Calculated properties

crystal	symmetry	system	theory	remark	result
Pt4SiGe3	Pm	-	MACE-MPA-0 (machine-learned potential)	-	lowest optical phonon frequency at Γ (imaginary shown as negative) 27.27 cm⁻¹
monoclinic Ga4Al2PAs5	Cm, No. 8	-	GFN1-xTB (tight binding)	-	lowest optical phonon frequency at Γ (imaginary shown as negative) 44.84 cm⁻¹
tetragonal ordered HgS0.5Se0.5	P-4m2, No. 115	+1% biaxial strain in the (001) plane	Stillinger-Weber (force field)	-	lowest optical phonon frequency at Γ (imaginary shown as negative) 69.78 cm⁻¹
trigonal GaAlNAs	P3m1, No. 156	+2% biaxial strain in the (0001) plane, other dimensions held	DFT (PBEsol)	-	lowest optical phonon frequency at Γ (imaginary shown as negative) 84.12 cm⁻¹
monoclinic Ge2Si	C2/m, No. 12	-0.5% biaxial strain in the (001) plane	DFT (PBE)	-	lowest optical phonon frequency at Γ (imaginary shown as negative) 85.43 cm⁻¹
tetragonal Al2Rh	P4/mmm, No. 123	+4.5% shear strain between [100] and [001]	PET-OMat-S (machine-learned potential)	-	lowest optical phonon frequency at Γ (imaginary shown as negative) 170.0 cm⁻¹
B1 lithium chloride	-	+2% uniaxial strain along [111], other dimensions held	r2SCAN meta-GGA	doubtful	lowest optical phonon frequency at Γ (imaginary shown as negative) 86.69 cm⁻¹
tetragonal ordered AlAs0.5Sb0.5	P-4m2, No. 115	on the lattice of Ga2AsSb	PBE+D3(BJ)	-	lowest optical phonon frequency at Γ (imaginary shown as negative) 74.09 cm⁻¹
Mg3SSe2	I-4m2	-	optB88-vdW	-	lowest optical phonon frequency at Γ (imaginary shown as negative) 73.70 cm⁻¹
monoclinic Ta2Nb3CN4	Cm, No. 8	-	PET-MAD-S 1.6 (machine-learned potential)	-	lowest optical phonon frequency at Γ (imaginary shown as negative) 133.8 cm⁻¹
trigonal HfZrCr4N6	P3m1, No. 156	-	PET-OMat-S (machine-learned potential)	-	lowest optical phonon frequency at Γ (imaginary shown as negative) -60.26 cm⁻¹
hexagonal Pb6S5Se	P-6m2, No. 187	-	DFT (PBEsol)	-	lowest optical phonon frequency at Γ (imaginary shown as negative) 22.19 cm⁻¹
monoclinic sodium hydroxide	-	+3% uniaxial strain along [010]	DFT (PBEsol)	-	lowest optical phonon frequency at Γ (imaginary shown as negative) -339.0 cm⁻¹
cubic IrRu3	Pm-3m, No. 221	-	PET-OMat-S (machine-learned potential)	-	lowest optical phonon frequency at Γ (imaginary shown as negative) 119.0 cm⁻¹
beta-Ge3N4	P63/m	-0.75% biaxial strain in the (0001) plane	DFT (PBEsol)	-	lowest optical phonon frequency at Γ (imaginary shown as negative) 104.8 cm⁻¹; average high-frequency dielectric constant 5.144
tetragonal ordered Nb0.5Ta0.5C	P4/mmm, No. 123	on the lattice of VTaC2	DFT (PBE)	-	lowest optical phonon frequency at Γ (imaginary shown as negative) 195.7 cm⁻¹
trigonal HgCd3S2Te2	P3m1, No. 156	-	PET-OMat-S (machine-learned potential)	-	lowest optical phonon frequency at Γ (imaginary shown as negative) 13.88 cm⁻¹
pyrite-type iridium oxide	-	-1% biaxial strain in the (111) plane	DFT (PBEsol)	-	lowest optical phonon frequency at Γ (imaginary shown as negative) 190.1 cm⁻¹
wurtzite cadmium oxide	P63mc, No. 186	-	SevenNet-l3i5 (machine-learned potential)	-	lowest optical phonon frequency at Γ (imaginary shown as negative) 58.33 cm⁻¹
monoclinic nickel diarsenide	C2/c, No. 15	-	PET-OMAD-S (machine-learned potential)	-	lowest optical phonon frequency at Γ (imaginary shown as negative) 21.87 cm⁻¹
rhombohedral BaSrZr2O6	R3m, No. 160	-	rigid-ion Morse (force field)	doubtful	lowest optical phonon frequency at Γ (imaginary shown as negative) -68.05 cm⁻¹
hexagonal niobium carbide	P63/mmc, No. 194	on the lattice of NbN	PET-MAD-S 1.6 (machine-learned potential)	-	lowest optical phonon frequency at Γ (imaginary shown as negative) 193.2 cm⁻¹
FeSbAs	Pmn21	-	DFT-LDA	-	lowest optical phonon frequency at Γ (imaginary shown as negative) 96.57 cm⁻¹
hexagonal-diamond germanium	-	-	optB88-vdW	-	lowest optical phonon frequency at Γ (imaginary shown as negative) 49.73 cm⁻¹